Calculated properties

* melt-quenched amorphous InGaZnO4 (quench rate 3 K/ps), O atom (bonded to 1 In, 1 Ga and 1 Zn at 1.81 to 2.09 Å), pristine, quenched model 5: r²SCAN (remark: such values missed their lab check; a learned potential made the glass) electric quadrupole coupling constant C_Q of the O-17 nucleus 5.03 MHz, asymmetry parameter η of the electric field gradient tensor 0.14